Calculated properties

At the r2SCAN+D3(BJ) level, a Nb_Pt center (site 4 of 5) in ordered PtS₀.₈Se₁.₂ [P3m1] (dopant: Nb, 5%) shows a lattice constant a of 3.650 Å, a c of 26.36 Å, a mean dopant-site bond length (CN = 6) of 2.546 Å and an atomic volume change ΔΩ/Ω_0 of 1.500 %.
At the r²SCAN level, Ni substituting for Co (16-fold site) in ZrCo5 [F-43m] (1 in 20) shows a lattice constant a of 6.709 Å, a mean dopant-site bond length (CN = 16) of 2.804 Å and an atomic volume change ΔΩ/Ω_0 of -0.309 %.
At the r²SCAN level, SrCaTi₂O₆ [I4̄2m] shows a lattice constant a of 5.443 Å and a c of 7.842 Å.
According to r²SCAN, Ru₃GeSi₂ [P4/mmm] has a lattice constant a of 2.945 Å and a c of 8.870 Å.
At the r²SCAN level, Ag5Cu4 [Fmm2] shows a lattice constant a of 3.916 Å, a lattice constant b of 11.85 Å, a c of 11.45 Å, a density ρ of 9.921 g/cc, an average nearest-neighbour interatomic distance of 2.623 Å and a closest atom–atom distance of 2.571 Å.
According to r²SCAN, MgTiCu4In2 [P4/mmm] has a lattice constant a of 4.428 Å and a c of 6.226 Å.
According to r²SCAN, RbTlClBr [P4/mmm] has a lattice constant a of 4.735 Å and a c of 6.615 Å.
At the r²SCAN level, an Y_La center in LaPtBN [P4/nmm] (1/8 substitution) shows a lattice constant a of 3.821 Å, a c of 7.833 Å, a mean dopant-site bond length (CN = 5) of 2.561 Å and an atomic volume change ΔΩ/Ω_0 of -1.200 %.
According to PBEsol, Fe substituting for Co in MnCo2Ge [Fm-3m] (1 in 16) has a lattice constant a of 5.649 Å, a mean dopant-site bond length (CN = 8) of 2.439 Å and an atomic volume change ΔΩ/Ω_0 of -0.196 %.
At the r²SCAN level, a Pt_Ni center (site 2 of 3) in Pd₃Ni₃GeSi₅ [P4mm] (1/12 substitution) shows a lattice constant a of 3.287 Å, a c of 14.68 Å, a mean dopant-site bond length (CN = 10) of 2.611 Å and an atomic volume change ΔΩ/Ω_0 of 1.042 %.
At the r²SCAN level, Nb2BAs [P63/mmc] shows a lattice constant a of 3.385 Å, a c of 12.01 Å, a density ρ of 7.565 g/cc, an average nearest-neighbour interatomic distance of 2.386 Å and a closest atom–atom distance of 2.297 Å.
At the r²SCAN level, ordered Ga₀.₇₅Al₀.₂₅N [P3m1] shows a lattice constant a of 3.167 Å and a c of 20.58 Å.